Simulation summary

We ran r²SCAN on SnMnAg2S4 [No. 121] and found that its mass density is 5.258 g cm⁻³, its avg. NN distance r_NN is 2.574 Å, its lattice constant a is 7.177 Å, its lattice constant c is 6.348 Å and its average nearest-neighbor distance at the 10-coordinate Ag site is 3.093 Å. Experimentally, SnMnAg2S4 (agmantinite, orthorhombic, Pmn21) has a density of 4.574 g/cm³ (calculated from X-ray cell). We ran r²SCAN on Cu2Pd2Pt2FeCr [No. 21] (remark: not the ground state) and found that its mass density is 12.63 g cm⁻³, its avg. NN distance r_NN is 2.648 Å, its lattice constant a is 5.593 Å, its unit-cell edge length b is 7.075 Å, its lattice constant c is 5.566 Å and its average distance from Fe to its 12 nearest neighbors is 2.695 Å.